DFT results

a-HfO2 with an OH site density of 6.7 sites/nm², reaction [C2H2N3]* + HfCp(NMe2)3 → NMe2* + [C2H2N3]Hf(C5H5)(NMe2)2* (HfCp(NMe2)3 = (cyclopentadienyl)tris(dimethylamido)hafnium) at a full inhibitor layer of 1,2,4-triazole (bound by triazole + OH* → C2H2N3* + H2O; 4.2 per nm²), 1.19 nm² cell; HSE06-D3(BJ)//r²SCAN+rVV10 (remark: not checked against measurements; an unconfirmed saddle; one patch of a glass that a learned potential made); TS energy relative to separated reactants: 1.01 eV; activation barrier relative to the adsorbed state: 1.97 eV
bare Cu(110), tetrakis(dimethylamido)hafnium adsorbed on a full inhibitor layer of aniline (bound by aniline → C6H6N* + ½ H2; 3.7 per nm²), 1.08 nm² cell; r²SCAN+rVV10 (remark: not checked against measurements); adsorption energy for molecular (undissociated) adsorption, negative if favourable: -0.79 eV
clean tungsten (110) surface, reaction SiH3(NiPr2) → SiH3* + NiPr2* (SiH3(NiPr2) = (diisopropylamino)silane) at a full inhibitor layer of aniline (bound by aniline → C6H6N* + ½ H2; 2.7 per nm²), 1.48 nm² cell, gas at 10 Pa; transition-state theory on optB88-vdW//r²SCAN+rVV10 (remark: not checked against measurements; from a constrained structure, not a true saddle; other bonds change too; the inhibitors move aside, over an unknown barrier; the product can fall back, so it assumes a further step that takes 1 s; with estimated vibrations); log10 of the site-normalized net reaction rate in s⁻¹ at 150 °C, with competing channels neglected: -26.5; log10 of the site-normalized net reaction rate in s⁻¹ at 250 °C, with competing channels neglected: -21.7; log10 of the site-normalized net reaction rate in s⁻¹ at 350 °C, with competing channels neglected: -20.3
methylated amorphous SiO2 with 2.8 Si-CH3/nm² and 1.4 OH/nm² (model of SiOCH), reaction O-H* + Mn(iPr-amd)2 → O-Mn(iPr-amd)* + HiPr-amd (Mn(iPr-amd)2 = bis(N,N'-diisopropylacetamidinato)manganese) at a full inhibitor layer of (dimethylamino)trimethylsilane (bound by SiMe3(NMe2) + H* → SiC3H9* + C2H7N; 0.7 per nm²), 1.45 nm² cell, gas at 10 Pa; transition-state theory on ωB97M-V//r²SCAN+rVV10 (remark: not checked against measurements; one patch of a glass that a learned potential made; the slab may have a lower form; with estimated vibrations); Arrhenius activation energy of the gaseous product's desorption step, 250 °C: 1.86 eV; lg(k_des/s⁻¹) for gaseous product desorption, T = 250 °C: 1.9